[r2SCAN + transition-state theory with r2SCAN vibrations] CoSi2 in Fm-3m, cubic, 0.2 atomic percent excess cobalt (remark: this method missed its lab check on diffusion in compounds; a lower path may exist): Arrhenius activation energy of the mass-transport diffusion coefficient of complete formula units (not a tracer coefficient) at 300 °C = 4.02 eV, activation volume ΔV* of the net-transport diffusion coefficient of complete formula units (not a tracer coefficient) = 1.21 atomic volumes
[CCSD(T)//PBE0-D3(BJ)] the gas-phase reaction Cd(NEtMe)2 → Cd(NEtMe) + NEtMe (remark: not checked against measurements; the program warned about an electronic state): bond dissociation enthalpy, ΔH_298 = 293.7 kJ mol⁻¹
[ωB97M-V//r2SCAN+rVV10] CO2/Si(100)-(2×1) with OH and H on opposite ends of each dimer and every OH on the same side of the row, associative (non-dissociative) adsorption at 0.85 nm⁻² (remark: not checked against measurements; at best metastable, as a reacted form is lower in r2SCAN+rVV10): electronic adsorption energy ΔE_ads, exothermic negative = -0.31 eV
[r2SCAN+rVV10] freestanding (100)-oriented HfO2 thin film 5 cation layers thick, cut from the ferroelectric orthorhombic Pca2_1 phase, polar c axis, bare surfaces (remark: not checked against measurements; the k-mesh can miss a band edge): EA (bulk band edge, mean of both faces) = 3.03 eV
[r2SCAN+rVV10] zincblende Al0.67Sc0.33N with 4.17% In cation substitution, fully relaxed, single Al30Sc16In2N48 SQS: ECN of N = 3.8, mean N bond length = 1.957 Å
[DFT (r2SCAN)] alpha-Ga2O3 in R-3c, rhombohedral, point defect Cu_i: Bader charge on Cu for defect charge state q = +3 = 1.36 e, Bader charge on Cu for defect charge state q = +2 = 1.12 e, Bader charge on Cu for defect charge state q = +1 = 0.68 e
[r2SCAN + T-matrix and Boltzmann transport] c-In2O3, point defect Pd_In, S6 site of the In sublattice, net charge +1, 1x10^20 defects per cm^3, ignoring scattering by free electrons and holes (remark: this method missed its lab check on dopants that give free carriers; the defect's scattering is probably a little low): lattice contribution to the thermal conductivity at 200 K = 21.4 W m-1 K-1, lattice contribution to the thermal conductivity at 400 K = 9.31 W m-1 K-1, lattice contribution to the thermal conductivity at 600 K = 6.20 W m-1 K-1
[transition-state theory on optB88-vdW//r2SCAN+rVV10] SiOCH model surface of methylated a-SiO2 (2.8 Si-CH3/nm², 1.4 OH/nm²), reaction O-H* + Ru(cymene)(chd) → O-Ru(chd)(cymene·H)* (Ru(cymene)(chd) = (1,3-cyclohexadiene)(p-cymene)ruthenium) at a full inhibitor layer of (dimethylamino)trimethylsilane (bound by SiMe3(NMe2) + H* → SiC3H9* + C2H7N; 0.7 per nm²), 1.45 nm² periodic slab, gas held at 10 Pa (remark: not checked against measurements; an unconfirmed saddle; one patch of a glass that a learned potential made; the product can fall back, so it assumes a further step that takes 1 s; the slab may have a lower form; with estimated vibrations): log10(net TOF / s⁻¹) at 150 °C, without competing reactions = -19.3, log10(net TOF / s⁻¹) at 250 °C, without competing reactions = -18.7, log10(net TOF / s⁻¹) at 350 °C, without competing reactions = -18.3
[r2SCAN+rVV10] InGaZnO4 (amorphous, 6.9 surface OH per nm²), surface Ga atom (bonded to H and 3 O; 1.0 Å below the adsorbate-free surface's top heavy atom) beside reacted B2H6 (split into B2H5 (on O) and H (on Ga)), at a coverage of 0.86/nm² (remark: one small patch, and a learned potential made the glass; the surface is metastable, as it has a lower form; other products may be lower): r(Ga-H) = 1.54 Å, length of the shortest gallium–oxygen bond = 1.85 Å, maximum Ga–O bond length = 1.95 Å
[harmonic transition-state theory on r2SCAN+rVV10//rev-vdW-DF2] dissociation of adsorbed RhI3 into adsorbed RhI2 and an adsorbed I atom on Si-terminated MnP-type RhSi(011) (axes b < a < c) (remark: the same calculation in rev-vdW-DF2 missed its lab check on barriers): log10(k1/s⁻¹), forward step, T = 200 °C = 10.3, log10(k1/s⁻¹), forward step, T = 300 °C = 10.7, log10(k1/s⁻¹), forward step, T = 400 °C = 11.0, log₁₀(k_−1/s⁻¹), reverse step, per site with θ = 1 for each reacting adsorbate, T = 300 °C = 6.9, log₁₀ of the surface reaction probability per collision from the gas phase at 300 °C = 0.0
[PBEsol on HSE06 geometries] amorphous Al2O3 on ZnO(11-20), model's 13 O atoms bonded to three Zn and one Al in the ZnO in a stack (remark: atoms' shifts narrowly missed their lab check; one small model of the interface): mean initial-state O 1s core-level shift (CLS), referenced to the average BE inside the ZnO = 0.05 eV, min. initial-state O 1s CLS (vs. ZnO interior average) = -0.43 eV, maximum initial-state O 1s binding energy shift relative to the average line inside the ZnO = 0.31 eV
[DFT (r2SCAN)] wurtzite GaN in P6_3mc, hexagonal, Va_Ga–B_Ga, charge state -3: Bader charge on a single N atom at 1.1 Å from the defect centre = -1.80 e, average Bader charge of 2 N atoms 2.3 Å from the defect center = -1.71 e, average Bader charge of 4 Ga atoms 2.6 Å from the defect center = 1.60 e, average Bader charge of 2 N atoms 2.7 Å from the defect center = -1.58 e, Bader charge on a single N atom at 3.2 Å from the defect centre = -1.70 e, average Bader charge of 3 Ga atoms 3.5 Å from the defect center = 1.60 e
[optB88-vdW//rev-vdW-DF2] an adlayer of atomic F on Si-terminated C54-TiSi2(111), 1.36 nm² cell (remark: not checked against measurements; the surface itself rearranges): adsorbate formation energy averaged over the layer, 4.4 nm⁻², with the chemical potential set by F2(g) = -4.04 eV, adsorbate formation energy averaged over the layer, 6.6 nm⁻², with the chemical potential set by F2(g) = -4.01 eV, adsorbate formation energy averaged over the layer, 8.8 nm⁻², with the chemical potential set by F2(g) = -4.02 eV
[LC-ωPBE-D3(BJ)/SMD//B3LYP-D4] wet chemical oxidation of the In-N bond in InN (cluster model In(OH)2(H2O)-NH2) by aqueous H2O2, multistep oxidation in 1 M etchant with 3 extra explicit solvent waters (remark: this method missed its lab check; the metal has fewer neighbors than in many solids, so may react far more easily than its film; the metal may hold too few waters; ωB97M-V's barriers on metals are below measured ones): Gibbs energy of activation at 25 °C taken as the largest increase from the reactants or any preceding minimum = 169.6 kJ mol⁻¹, log10 of the Eyring rate constant per bond (s⁻¹) at 25 °C and 1 M etchant = -16.9
[hybrid DFT (HSE06)] wurtzite AlN in P63mc, N on Al's site, net spin 0 μB at charge 0 and 1 μB at charge -1, in a metastable form at charge -1 (remark: a lower electronic state was found; such values missed their lab check): Franck–Condon energy EFC in final charge state 0, from the ground-state geometry of initial charge state -1 = 1.33 eV, Huang–Rhys factor in charge state 0, starting from the geometry of charge state -1 = 19, effective phonon energy ħΩ in charge state 0, along the 0/-1 configuration coordinate = 66 meV, Franck–Condon energy EFC in final charge state -1, from the ground-state geometry of initial charge state 0 = 2.44 eV, Huang–Rhys factor in charge state -1, starting from the geometry of charge state 0 = 58, effective phonon energy ħΩ in charge state -1, along the 0/-1 configuration coordinate = 40 meV
[LAK on r2SCAN geometries] amorphous InGaO_x (In/Ga = 3/1), O atom (bonded to 2 In and 2 Ga; to 3 In and 1 Ga without the defect; 2.39 Å from the defect) at interstitial H (charge -1; as H on metal; nearest metals In at 1.7 Å, Ga at 2.3 Å, In at 3.0 Å, Ga at 3.2 Å and Ga at 3.2 Å) (remark: such values missed their lab check; a learned potential made the glass; the structure isn't a minimum in HSE06; usually not the lowest form at this charge; includes a lasting rearrangement of the glass): nuclear quadrupole coupling constant C_Q of ¹⁷O = -1.94 MHz